DFT results

## α-aluminium oxide (R-3c), Fe<sub>i</sub> defect, total spin moment of 1 μB in the +3 charge state and 0 μB in the +2 charge state
HISS results
remark: the spin is unsure; such values missed their lab check
PL band width W(0 K) for electron capture by the +3 state: 0.78 eV
PL FWHM (0 K, hole capture, initial charge +2): 0.77 eV

## 4H-SiC (P63mc), Ge on Si's site next to a vacancy of Si, on the quasi-cubic site of Si and the quasi-cubic site of Si, net spin 2 μB at charge -2 and 1 μB at charge -3
HISS results
remark: the spin is unsure; the pair isn't bound at some charges; such values missed their lab check
PL FWHM (0 K, hole capture, initial charge -3): 0.43 eV